Compound; Functional; Minimum atom–atom distance between film and substrate [Å]; Interface dipole Δ [eV]
Pd₂B(110) deposited on Bi₂Se₃(0001); r2SCAN+rVV10; 2.53; -0.339
RhTe(101̄0) deposited on AlGaAs₂(100) [zincblende (110)]; r2SCAN+rVV10; 2.51; 0.223